DFT results

crystal  space group  functional  result
hexagonal barium strontium antimonide (Ba3Sr2Sb3)  P6_3/mcm, hexagonal  r²SCAN+rVV10  hole effective mass in the ab plane 1.5 m_0; c-axis hole effective mass 3.7 m_0
BiAuO2  P63/mmc  r²SCAN  hole effective mass in the ab plane 2.4 m_0; c-axis hole effective mass 0.83 m_0
La2H2I3Cl  P3m1  r²SCAN+rVV10  hole effective mass in the ab plane 1.5 m_0
tetragonal Bi2SmO4I  P4/mmm, tetragonal  r²SCAN  hole effective mass in the ab plane 0.54 m_0
triclinic C10H8N4O2  P-1, triclinic  r²SCAN+rVV10  mh* (23° from b*) 4.9 m_0; m*h (19° off [01−1]) 12 m_0; valence-band hole effective mass at an angle of 8° to the reciprocal axis a* 30 m_0
triclinic manganese titanium oxide (Mn3TiO6)  P1, triclinic  r²SCAN+U  m*h (18° off [1−11]) 2.7 m_0; m*h (6° off [10−1]) 3.5 m_0; m*h (2° off [111]) 9.8 m_0
triclinic MnHCl3  P-1, triclinic  r²SCAN+U+rVV10  hole effective mass along [100] 0.68 m_0
orthorhombic cesium gallium hydride (CsGaH4)  Pnma, orthorhombic  r²SCAN  hole effective mass along [100] 2.6 m_0; hole effective mass along the b axis 4.0 m_0; c-axis hole effective mass 6.6 m_0
Ag2UBr6  R-3  r²SCAN+U  hole effective mass in the ab plane 2.8 m_0; c-axis hole effective mass 8.6 m_0
orthorhombic calcium yttrium telluride (CaY2Te4)  Cmcm, orthorhombic  r²SCAN+rVV10  c-axis hole effective mass 0.26 m_0; hole effective mass along the b axis 0.79 m_0; hole effective mass along [100] 1.8 m_0
Na3Li2SbO5  C2/m  r²SCAN  hole effective mass along the b axis 2.2 m_0; valence-band hole effective mass at an angle of 9° to the reciprocal axis a* 19 m_0; hole effective mass at 9 degrees from the crystallographic c direction 32 m_0
monoclinic potassium sodium silver bromide (KNaAgBr3)  P2_1/m, monoclinic  r²SCAN+rVV10  hole effective mass along the b axis 1.1 m_0; m*h (7° off [101]) 13 m_0